First-principles data

formula, symmetry, theory, result
Sr6N2OF3, C2/m, MS1, DOS near E_F (about ±0.4 eV) 0.245 states/eV per atom
ZnWN2, P63/mmc, r2SCAN, mean atomic volume 9.8 Å3/atom